Computed values

* amorphous 1:3:6 indium-gallium-zinc oxide, O atom (bonded to 1 In, 1 Ga and 2 Zn; 3.37 Å from the defect) at an O vacancy (charge 0; the missing O was bonded to 1 Ga and 3 Zn; nearest metals Zn at 1.5 Å, Ga at 1.5 Å, Zn at 2.0 Å, Zn at 2.3 Å and Zn at 3.4 Å): DFT-r2SCAN (remark: not checked against measurements; a learned potential made the glass; with the core hole its sign may differ) initial-state ΔBE(O 1s) vs. the O mean in the defect-free film -0.04 eV, defect-induced initial-state shift in the O 1s binding energy of the same atom 0.02 eV
* amorphous-phase InGaZnO4, O atom (bonded to 1 In, 1 Ga and 1 Zn; 3.03 Å from the defect) at an O vacancy (charge 0; the missing O was bonded to 2 In and 1 Zn; nearest metals In at 1.7 Å, In at 2.0 Å, Zn at 2.6 Å, Ga at 3.4 Å and Ga at 3.7 Å): DFT-r2SCAN (remark: not checked against measurements; a learned potential made the glass; with the core hole its sign may differ) initial-state ΔBE(O 1s) vs. the O mean in the defect-free film -0.08 eV, defect-induced initial-state shift in the O 1s binding energy of the same atom 0.41 eV
* amorphous 5:1:6 indium-gallium-zinc oxide, O atom (bonded to 1 In and 3 Zn; 3.99 Å from the defect) at interstitial H (charge -1; as a hydroxyl; nearest metals Zn at 2.4 Å, In at 2.6 Å, In at 2.8 Å, In at 2.9 Å and In at 3.1 Å): DFT-r2SCAN (remark: not checked against measurements; a learned potential made the glass; metals trap two of the electrons, and in HSE06 such forms are almost never as stable as charge +1; includes a lasting rearrangement of the glass; without the cell's charged background, about 0.2 eV higher per unit of positive charge; with the core hole its sign may differ) initial-state ΔBE(O 1s) vs. the O mean in the defect-free film 0.46 eV, defect-induced initial-state shift in the O 1s binding energy of the same atom 0.20 eV
* amorphous 10:1:1 indium-gallium-zinc oxide, O atom (bonded to 2 In and 2 Zn; 3.07 Å from the defect) at an O vacancy holding one H (charge -1; as H on metal; the missing O was bonded to 3 In and 1 Zn; nearest metals In at 1.7 Å, In at 2.0 Å, In at 2.3 Å, In at 3.5 Å and In at 3.9 Å): DFT-r2SCAN (remark: not checked against measurements; a learned potential made the glass; it may ionize in a larger cell; metals trap two of the electrons, and in HSE06 such forms are almost never as stable as charge +1; without the cell's charged background, about 0.2 eV higher per unit of positive charge; with the core hole its sign may differ) initial-state ΔBE(O 1s) vs. the O mean in the defect-free film 0.06 eV, defect-induced initial-state shift in the O 1s binding energy of the same atom 0.07 eV
* amorphous In-Ga oxide (In:Ga = 1:1), O atom (neighbours Ga at 1.81 Å (which has 4 O), In at 2.11 Å (5 O), In at 2.16 Å (5 O); 2.61 Å from the defect) at an O vacancy holding one H (charge +1; as H on metal; the missing O was bonded to 1 In and 3 Ga; nearest metals Ga at 1.8 Å, In at 2.0 Å, Ga at 2.5 Å, Ga at 2.7 Å and Ga at 3.0 Å): DFT-r2SCAN (remark: not checked against measurements; a learned potential made the glass; without the cell's charged background, about 0.2 eV higher per unit of positive charge; with the core hole its sign may differ) initial-state ΔBE(O 1s) vs. the O mean in the defect-free film 0.07 eV, defect-induced initial-state shift in the O 1s binding energy of the same atom 0.36 eV
* amorphous 5:1:3 indium-gallium-zinc oxide, O atom (bonded to 2 In and 1 Zn; 2.33 Å from the defect) at an O vacancy (charge 0; the missing O was bonded to 2 In, 1 Ga and 1 Zn; nearest metals In at 1.6 Å, In at 2.0 Å, Zn at 2.5 Å, Ga at 2.8 Å and Zn at 3.6 Å): DFT-r2SCAN (remark: not checked against measurements; a learned potential made the glass; with the core hole its sign may differ) initial-state ΔBE(O 1s) vs. the O mean in the defect-free film -0.38 eV, defect-induced initial-state shift in the O 1s binding energy of the same atom 0.38 eV
* amorphous 4:1:1 indium-gallium-zinc oxide, O atom (bonded to 1 In and 3 Zn; 2.80 Å from the defect) at interstitial H (charge -1; as H on metal; nearest metals Zn at 1.7 Å, In at 2.3 Å, In at 2.4 Å, In at 2.5 Å and In at 3.0 Å): DFT-r2SCAN (remark: not checked against measurements; a learned potential made the glass; usually not the lowest form at this charge; includes a lasting rearrangement of the glass; without the cell's charged background, about 0.2 eV higher per unit of positive charge; with the core hole its sign may differ) initial-state ΔBE(O 1s) vs. the O mean in the defect-free film -0.20 eV, defect-induced initial-state shift in the O 1s binding energy of the same atom -0.05 eV
* amorphous 3:2:1 indium-gallium-zinc oxide, O atom (bonded to 1 In and 2 Ga; 3.49 Å from the defect) at interstitial H (charge +1; as a hydroxyl; nearest metals Zn at 2.4 Å, Ga at 2.5 Å, In at 2.6 Å, In at 2.9 Å and Ga at 3.0 Å): DFT-r2SCAN (remark: not checked against measurements; a learned potential made the glass; without the cell's charged background, about 0.2 eV higher per unit of positive charge; with the core hole its sign may differ) initial-state ΔBE(O 1s) vs. the O mean in the defect-free film 0.05 eV, defect-induced initial-state shift in the O 1s binding energy of the same atom 0.30 eV
* amorphous 1:1:2 indium-gallium-zinc oxide, O atom (bonded to 1 In, 1 Ga and 2 Zn; 3.18 Å from the defect) at an O vacancy holding one H (charge -1; as H on metal; the missing O was bonded to 1 Ga and 2 Zn; nearest metals Ga at 1.8 Å, Zn at 2.0 Å, Zn at 2.6 Å, Zn at 3.2 Å and Zn at 3.7 Å): DFT-r2SCAN (remark: not checked against measurements; a learned potential made the glass; it may ionize in a larger cell; metals trap two of the electrons, and in HSE06 such forms are almost never as stable as charge +1; includes a lasting rearrangement of the glass; without the cell's charged background, about 0.2 eV higher per unit of positive charge; with the core hole its sign may differ) initial-state ΔBE(O 1s) vs. the O mean in the defect-free film 0.05 eV, defect-induced initial-state shift in the O 1s binding energy of the same atom 0.09 eV
* non-crystalline In-Ga oxide of metal composition In:Ga = 2:1, O atom (bonded to 3 In and 1 Ga; 3.02 Å from the defect) at interstitial H (charge -1; as H on metal; nearest metals In at 1.9 Å, In at 2.0 Å, In at 2.4 Å, Ga at 2.7 Å and Ga at 3.2 Å): DFT-r2SCAN (remark: not checked against measurements; a learned potential made the glass; usually not the lowest form at this charge; without the cell's charged background, about 0.2 eV higher per unit of positive charge; with the core hole its sign may differ) initial-state ΔBE(O 1s) vs. the O mean in the defect-free film 0.18 eV, defect-induced initial-state shift in the O 1s binding energy of the same atom -0.06 eV
* amorphous-phase Ga2O3, O atom (bonded to 3 Ga; 3.17 Å from the defect) at an O vacancy holding one H (charge +1; as H on metal; the missing O was bonded to 3 Ga; nearest metals Ga at 1.7 Å, Ga at 2.5 Å, Ga at 2.6 Å, Ga at 3.6 Å and Ga at 3.6 Å): DFT-r2SCAN (remark: not checked against measurements; a learned potential made the glass; includes a lasting rearrangement of the glass; without the cell's charged background, about 0.2 eV higher per unit of positive charge; with the core hole its sign may differ) initial-state ΔBE(O 1s) vs. the O mean in the defect-free film -0.51 eV, defect-induced initial-state shift in the O 1s binding energy of the same atom -0.15 eV
* amorphous In-Zn oxide (In:Zn = 1:1), O atom (bonded to 2 In and 1 Zn; to 3 In and 1 Zn without the defect; 3.85 Å from the defect) at an O vacancy holding two H (charge 0; as two H on metals; the missing O was bonded to 2 In and 1 Zn; nearest metals Zn at 1.9 Å, In at 2.0 Å, In at 2.1 Å, In at 3.1 Å and In at 3.4 Å): DFT-r2SCAN (remark: not checked against measurements; a learned potential made the glass; includes a lasting rearrangement of the glass; with the core hole its sign may differ) initial-state ΔBE(O 1s) vs. the O mean in the defect-free film -0.33 eV, defect-induced initial-state shift in the O 1s binding energy of the same atom -0.19 eV